DFT results

| compound | space group | theory | E_onset (direct absorption, α = 1/μm) [eV] | calculated E_onset − Eg [eV] | E_onset (direct absorption, α = 10/μm) [eV] | absorption coefficient at 589 nm from direct transitions [per μm] | maximum theoretical PV efficiency for a 0.5-micrometer-thick absorber (direct absorption only) [%] |
|---|---|---|---|---|---|---|---|
| trigonal barium dodecahydro-closo-dodecaborate | P31c, no. 159 | r²SCAN shifted to the HSE06 gap | 7.10 | 0.14 | 7.17 | 0.00 | 0.0 |